Crystal  Case  Theory  Remark  Imaginary vibrational frequency of N in the fixed host (lowest of three modes) [cm⁻¹]  Vibrational frequency of N in the fixed host (middle of three modes) [cm⁻¹]  Vibrational frequency of N in the fixed host (highest of three modes) [cm⁻¹]
additional N atom in a-W₆₄B₂₀N₁₆  in one cell, at the highest saddle of the easiest endless path, with nearby atoms W 1.98, W 2.00, W 2.12 Å away  r2SCAN  a learned potential made the glass  325  538  653